Computed values

Rh(Me-amd)(CO)2 adsorbed on Rh(111), Me-amd: N,N'-dimethylacetamidinate | RPBE//rev-vdW-DF2 (remark: the same calculation in rev-vdW-DF2 missed its lab check on binding energies) | G_ads (harmonic), 10 Pa, 200 °C 0.61 eV | G_ads (harmonic), 10 Pa, 300 °C 0.95 eV | G_ads (harmonic), 10 Pa, 400 °C 1.28 eV
HBr on the (321) surface of molybdenum | r2SCAN+rVV10//rev-vdW-DF2 (remark: the same calculation in rev-vdW-DF2 missed its lab check on binding energies) | G_ads (harmonic), 10 Pa, 200 °C 0.37 eV | G_ads (harmonic), 10 Pa, 300 °C 0.58 eV | G_ads (harmonic), 10 Pa, 400 °C 0.79 eV
CH3CH2CH2CH3 adsorbed on Mo/Si-terminated tetragonal MoSi2(110) | r2SCAN+rVV10//rev-vdW-DF2 (remark: the same calculation in rev-vdW-DF2 missed its lab check on binding energies) | G_ads (harmonic), 10 Pa, 200 °C 0.55 eV | G_ads (harmonic), 10 Pa, 300 °C 0.79 eV | G_ads (harmonic), 10 Pa, 400 °C 1.03 eV
WOF4 on the (110) surface of tungsten | RPBE//rev-vdW-DF2 (remark: the same calculation in rev-vdW-DF2 missed its lab check on binding energies) | G_ads (harmonic), 10 Pa, 200 °C -0.09 eV | G_ads (harmonic), 10 Pa, 300 °C 0.18 eV | G_ads (harmonic), 10 Pa, 400 °C 0.45 eV